Simulation summary

O-site N dopant in a-InGaZnO₄ (270 K/ps quench), O site, original bond lengths Ga–O 1.90 Å, Zn–O 1.98 and 2.05 Å, In–O 2.19 Å, E_F at the CBM, referenced to ½N₂ and ½O₂ by HSE06 (relaxed in HSE06) (remark: a learned potential made the glass; not checked against measurements, and a related check on crystals missed; one site in one model) -> defect formation energy E^f[X^q] for q = +1 5.59 eV, defect formation energy E^f[X^q] for q = 0 4.77 eV, defect formation energy E^f[X^q] for q = -1 3.90 eV
CH₃CH₂O on Ru(0001) at an initial Cp coverage of 1.9 nm⁻², A = 1.59 nm² by r2SCAN+rVV10//rev-vdW-DF2 (remark: the same calculation in rev-vdW-DF2 missed its lab check on clean surfaces) -> E_form (ref. CH₄(g), H₂O(g), H₂(g)) 0.95 eV
Mo(NH₂)I on Mo/N-terminated β-Mo₂N(001) by r2SCAN+rVV10//rev-vdW-DF2 (remark: the same calculation in rev-vdW-DF2 missed its lab check; the program warned about an electronic state) -> energy of formation from Mo(s), HI(g), NH₃(g) and H₂(g) -2.50 eV
SiH3 adsorbed on Mo(110) precovered with 2.9 (CH3)3CN per nm², 1.75 nm² cell by rev-vdW-DF2 (remark: this method missed its lab check on clean surfaces; an adsorbed state may be short-lived) -> formation energy w.r.t. SiH₄(g) + H₂(g) -1.94 eV
interstitial oxygen in amorphous indium gallium zinc oxide (In:Ga:Zn = 3:1:2), at a site where it rests at charge 0 as a peroxide ion, with O bonded to In at 2.12 Å, In at 2.20 Å, and O bonded to Zn at 2.03 Å, In at 2.19 Å, In at 2.27 Å, Fermi level at the conduction band minimum, against ½O2 by HSE06 (remark: a learned potential made the glass; not checked against measurements, and a related check on crystals missed; a single hole may be bound too weakly; one site in one model) -> defect formation energy E^f[X^q] for q = -1 0.41 eV
Ni(CO)₂ on Ni/Si-terminated NiSi(111) by r2SCAN+rVV10//rev-vdW-DF2 (remark: the same calculation in rev-vdW-DF2 missed its lab check) -> energy of formation from Ni(s), CH₄(g), H₂O(g) and H₂(g) 2.87 eV
CHCO on CH₃C-precovered Rh(111) (6.0 CH₃C/nm²), A = 1.01 nm² by r2SCAN+rVV10//rev-vdW-DF2 (remark: the same calculation in rev-vdW-DF2 missed its lab check on clean surfaces; the slab's lower magnetic state isn't used) -> E_form (ref. CH₄(g), H₂O(g), H₂(g)) 2.69 eV, change in adsorption energy relative to the clean surface (positive = weaker binding) -0.02 eV
fluorine interstitial defect in a-Ga-Zn-O, Ga/Zn = 5/1, fluoride site at q = -1, F–Ga bond lengths 1.95 and 2.09 Å, Fermi level at the CBM, referenced to ½F₂ by DD-PBE0 (remark: a learned potential made the glass; not checked against measurements; one site in one model) -> defect formation energy E^f[X^q] for q = -1 -3.96 eV
Al(CH₃CH(CH₂)CH₃)(CH₃O) adsorbed on Al-terminated Al₃Ta(110) by optB88-vdW//rev-vdW-DF2 (remark: the same calculation in rev-vdW-DF2 missed its lab check) -> energy of formation from Al(s), CH₄(g), H₂O(g) and H₂(g) 1.08 eV
AlH(N(CH3)3) adsorbed on Ir(111) by rev-vdW-DF2 (remark: this method missed its lab check; a bond is so stretched that an adsorbate may be little more than its pieces) -> energy of formation from Al(s), CH₄(g), NH₃(g) and H₂(g) -0.98 eV
peroxo defect of charge +2 arising from hole self-trapping in noncrystalline In-Zn oxide (In:Zn molar ratio 2:1), on atoms within a few Å of an O site at the top of the valence band, originally bonded to Zn at 1.89 Å, Zn at 1.90 Å, Zn at 1.94 Å, Zn at 2.02 Å, Fermi level at the conduction band minimum, against the perfect film by HSE06 (relaxed in HSE06) (remark: a learned potential made the glass; not checked against measurements, and a related check on crystals missed; one site in one model) -> defect formation energy E^f[X^q] for q = +2 2.26 eV
Ru(CH2C(CH)CH2) adsorbed on Al-terminated RuAl(100) precovered with 1.9 tmm per nm², 1.07 nm² cell, tmm: trimethylenemethane by rev-vdW-DF2 (remark: this method missed its lab check on clean surfaces) -> formation energy referenced to solid Ru and gas-phase CH₄ and H₂ 4.77 eV, change in adsorption energy relative to the clean surface (positive = weaker binding) -0.18 eV
NiAl(110) slab, Al/Ni-terminated, with adsorbed atomic H by optB88-vdW//rev-vdW-DF2 (remark: the same calculation in rev-vdW-DF2 missed its lab check) -> energy of formation from H₂(g) -0.25 eV
nitrogen substituting for oxygen in amorphous indium gallium oxide with In:Ga = 1:1, O site, pre-defect bonds to In of 2.05/2.06/2.09 Å, E_F = E_C, vs. ½N₂ and ½O₂ by r2SCAN (remark: a learned potential made the glass; not checked against measurements, and a related check on crystals missed; a single hole may be bound too weakly; one site in one model) -> defect formation energy E^f[X^q] for q = 0 4.62 eV
N on O's site in amorphous In-Ga-Zn oxide (In:Ga:Zn = 1:3:2), mean over sites, Fermi level at the conduction band minimum, against ½N2 and ½O2 by HISS (remark: a learned potential made the glass; not checked against measurements, and a related check on crystals missed; a single hole may be bound too weakly) -> defect formation energy E^f[X^q] for q = 0 4.85 eV
interstitial oxygen in amorphous indium gallium zinc oxide (In:Ga:Zn = 2:3:1), site that forms a peroxide in charge state 0, with O–In bond lengths of 2.11 and 2.17 Å for one O and 2.12 and 2.12 Å for the other, E_F at the CBM, referenced to ½O₂ by HSE06 (remark: a learned potential made the glass; not checked against measurements, and a related check on crystals missed; one site in one model) -> defect formation energy E^f[X^q] for q = 0 1.30 eV, defect formation energy E^f[X^q] for q = -2 -1.33 eV
adsorbed Mo(CH₃NCH₂) on Si-terminated Mo₅Si₃(110) by optB88-vdW//rev-vdW-DF2 (remark: the same calculation in rev-vdW-DF2 missed its lab check) -> energy of formation from Mo(s), CH₄(g), NH₃(g) and H₂(g) 2.36 eV
CNH₂ on W(110) by optB88-vdW//rev-vdW-DF2 (remark: the same calculation in rev-vdW-DF2 missed its lab check) -> E_form (ref. CH₄(g), NH₃(g), H₂(g)) 0.27 eV
cyclo[CH2CH2CH2CHCHCH] adsorbed on Si-terminated C49-TiSi2(021) (axes a < c < b) by rev-vdW-DF2 (remark: this method missed its lab check; the surface itself rearranges) -> formation energy w.r.t. CH₄(g) + H₂(g) 4.59 eV
adsorbed SiCl₂I on Si-terminated TaSi₂(101̄2) by r2SCAN+rVV10//rev-vdW-DF2 (remark: the same calculation in rev-vdW-DF2 missed its lab check) -> formation energy relative to HCl(g), SiH₄(g), HI(g) and H₂(g) -3.50 eV
SiH₃SiHSiH₃_ad on the Si termination of tetragonal MoSi₂(112) already bearing O adatoms at an areal density of 12.1 nm⁻², A = 1.24 nm² by rev-vdW-DF2 (remark: this method missed its lab check on clean surfaces; the surface itself rearranges; the layer has a lower arrangement that the search missed; may include a further rebuilding of the surface) -> formation energy w.r.t. SiH₄(g) + H₂(g) -0.60 eV, change in adsorption energy relative to the clean surface (positive = weaker binding) 0.49 eV